Calculations on ordered Rb0.5K0.5VH3 in #187 with r2SCANh yield an average volume per atom of 15 Å^3/atom.

With r2SCAN+rVV10, we obtain for BiMgCs in #194 a computed E_g of 0.6 eV.

Calculations on Fe3N in #20 with r2SCAN yield a formation enthalpy of 0.0 eV/atom.

Calculations on CuNiF5 in Cc with r2SCAN+U yield an average volume per atom of 11 Å^3/atom.

Calculations on SrMg2FeH8 in P-3m1 with PBE yield a formation enthalpy of -0.4 eV/atom.

With r2SCAN+rVV10, we obtain for AgYLi2P2 in #156 a formation enthalpy of -1.0 eV/atom.

Calculations on Ba4Mo2O7 in C2/m with r2SCAN+U yield a total magnetic moment per atom of 0.0 μB/atom.

Calculations on Pb2Pd in #140 with r2SCAN+rVV10 yield a volumetric mass density of 12.45 g cm⁻³, an energy above the lowest-energy combination of other phases of -13 meV atom⁻¹, a cohesive energy (E_coh) of 3.78 eV/atom and a total density of states (TDOS) at E_F of 0.49 per eV per atom.